DFT results

Q: What does DFT (PBE) give for a sheet of Ge2SSe?
A: The lowest ω_opt(Γ) (< 0 if imaginary) is 77.93 1/cm.